DFT results

With PET-MAD-S 1.6 (machine-learned potential), we obtain for the point defect V_Sb⁰ in ScAg₂Sb [P4/mmm] (32-atom cell, from the pure elements) an E_f of 2.33 eV.
Calculations on the point defect Pd_La⁰ (next to 12 Si) in La₂PdSi₃ [P6/mmm] (24-atom cell, from the pure elements) with r²SCAN+SOC yield an E_f of 3.62 eV.
With DFT-PBEsol, we obtain for a neutral Li vacancy (site 1 of 2) in Li2TlAlSe4 [I-4] (32-atom cell, from the pure elements) an E_f of 3.30 eV.
With DFT-r2SCAN, we obtain for the point defect v_Ag⁰ in AgVF₆ [R3̄] (32-atom cell, from the pure elements) an E_f of 2.12 eV.
Calculations on the point defect v_Mo⁰ in VMo₂ [I4/mmm] (27-atom cell, Mo-rich) with DFT-PBEsol yield an E_f of 4.10 eV.
Calculations on the point defect V_O⁰ in Fr₂MoOCl₅ [I4mm] (36-atom cell, from the pure elements) with r²SCAN+rVV10 yield an E_f of 3.35 eV.
Calculations on the point defect Mo_Ta⁰ in TaMoCo₄Pt₂ [Amm2] (32-atom cell, from the pure elements) with DFT-r2SCAN yield an E_f of 1.28 eV.
With MACE-MPA-0 (machine-learned potential), we obtain for the point defect V_Ni⁰ (next to 9 Ni and 3 Sn) in Ni₅Sn [R32] (24-atom cell, Ni-rich) an E_f of 0.65 eV.
Calculations on the point defect V_S⁰ (site 2 of 3) in Zn₂SSe [Pm] (24-atom cell, from the pure elements) with DFT-HSE06 (remark: doubtful: it includes the strain energy of another functional's geometry) yield an E_f of 3.94 eV.
With OFR2, we obtain for the point defect V_W⁰ in WIr₇ [Fm3̄m] (32-atom cell, Ir-rich) (remark: doubtful: it includes the strain energy of another functional's geometry) an E_f of 0.99 eV.
With LDA+SOC, we obtain for a neutral Se vacancy in PbSn2SSe2 [I4/mmm] (30-atom cell, from the pure elements) (remark: doubtful: it includes the strain energy of another functional's geometry) an E_f of 2.31 eV.
With DFT-r2SCAN, we obtain for a neutral N vacancy (site 3 of 4) in YSc5N6 [P4/mmm] (48-atom cell, from the pure elements) (remark: doubtful) an E_f of 3.78 eV.
Calculations on the point defect Cᵢ⁰ in ScRh₄Ga₃ [Pmmm] (32-atom cell, from the pure elements) with r²SCAN-L (remark: doubtful: it includes the strain energy of another functional's geometry) yield an E_f of 3.52 eV.
Calculations on the point defect Alᵢ⁰ in Zr₁₂InAl₃ [P4/mmm] (32-atom cell, from the pure elements) with PET-OMAD-S (machine-learned potential) yield an E_f of 3.22 eV.
Calculations on the point defect V_Zn⁰ in RuNi₆Zn [P4/mmm] (32-atom cell, from the pure elements) with MS-B86bl (remark: doubtful: it includes the strain energy of another functional's geometry) yield an E_f of 1.65 eV.
Calculations on the point defect V_Y⁰ (3-fold site) in Y₅Ga₂Sn [Fmmm] (32-atom cell, from the pure elements) with DFT-HSE06 (remark: doubtful: it includes the strain energy of another functional's geometry) yield an E_f of 2.25 eV.
With MS0, we obtain for a neutral Zr-on-Pt antisite in ZrPtPdIn [F-43m] (32-atom cell, from the pure elements) (remark: doubtful: it includes the strain energy of another functional's geometry) an E_f of 2.21 eV.
With DFT (LDA), we obtain for the point defect V_Y⁰ (next to 3 S and 3 Se) in Y₈PtSe₃S₄ [R3̄m] (64-atom cell, from the pure elements) (remark: doubtful: it includes the strain energy of another functional's geometry) an E_f of 1.95 eV.
With PET-OMat-S (machine-learned potential), we obtain for a neutral Ni vacancy (site 2 of 5) in CrNi14Ga [P4/mmm] (32-atom cell, from the pure elements) an E_f of 1.42 eV.
Calculations on the point defect V_Ge⁰ (next to 5 Ge, 4 Hf and 1 Ta) in Hf₂TaGe₆ [C222] (36-atom cell, from the pure elements) with DFT-r2SCAN yield an E_f of 1.99 eV.
Calculations on a neutral In vacancy (site 4 of 6) in In6PAs2Sb3 [Cm] (24-atom cell, from the pure elements) with r²SCAN+D3(BJ) (remark: doubtful) yield an E_f of 3.38 eV.
With MACE-MPA-0 (machine-learned potential), we obtain for a neutral Mn-on-Mg antisite (next to 12 Mg) in Mg14MnBi [P-6m2] (32-atom cell, from the pure elements) an E_f of 0.62 eV.
Calculations on the point defect Mo_Pd⁰ in Hf₃Mo₂Pd [Cmmm] (24-atom cell, from the pure elements) with r²SCAN+D3(BJ)-ATM yield an E_f of 1.96 eV.
With r²SCAN+SOC, we obtain for the point defect Al_Cu⁰ (site 2 of 8) in RuCu₈Al₃ [P3m1] (36-atom cell, from the pure elements) (remark: doubtful: it includes the strain energy of another functional's geometry) an E_f of -0.50 eV.